A neutral H interstitial defect (H_i) in Ba2Rh (space group P-3m1, No. 164) (calculated in a cell of 36 atoms) was studied in r2SCAN+SOC, where its average DOS within approximately ±0.4 eV of the Fermi level equals 0.590 states/eV per atom.
Substitutional vanadium on the Cu site in theta-Al2Cu (space group I4/mcm, No. 140) (V doping level: 25%) was studied in DFT-LDA, where its average DOS within approximately ±0.4 eV of the Fermi level equals 0.516 states/eV per atom.
Within DFT (r2SCAN), a neutral Ga-on-Mg antisite (13-fold site) in Mg4GaSn3 (space group P4/mmm) (32-atom cell) (remark: doubtful) is found to have an average DOS within approximately ±0.4 eV of the Fermi level of 0.411 states/eV per atom.
SrMg5 (space group P6/mmm, No. 191) was studied in hybrid DFT (HSE06), where its average DOS within approximately ±0.4 eV of the Fermi level equals 0.497 states/eV per atom.
A neutral Ge-on-Hf antisite defect (GeHf) in Hf2NbGe (space group P4/mmm, No. 123) (calculated in a cell of 32 atoms) was studied in AM05, where its average DOS within approximately ±0.4 eV of the Fermi level equals 0.806 states/eV per atom.
Within r2SCAN+SOC, substitutional Bi on the Sn site (BiSn) in Ba3SnN (space group Pm-3m, No. 221) (1/8 substitution) is found to have an average DOS within approximately ±0.4 eV of the Fermi level of 1.049 states/eV per atom.
Substitutional Mo on the Co site (MoCo) in Co2AlSi2 (space group P-3m1, No. 164) (Mo doping level: 5.56%) was studied in DFT (PBEsol), where its average DOS within approximately ±0.4 eV of the Fermi level equals 0.399 states/eV per atom.
A neutral Se vacancy (site 2 of 2) in Sc4GeSe3 (space group I4/mmm) (32-atom cell) was studied in DFT (PBEsol), where its average DOS within approximately ±0.4 eV of the Fermi level equals 0.430 states/eV per atom.